First-principles data

compound  system  theory  O-H bond length of the most positive H [Å]  zero-point energy [kJ/mol]  coordination number of Mo
aqueous [MoO(H2O2)(O2)2(H2O)]  roughly pentagonal bipyramidal, singlet, ligand bound by 4 O and 1 OH, protonated at O and coordinated O; ligand, in any protonation state: peroxide  B3LYP-D4/C-PCM with no outer waters  0.975  184.2  7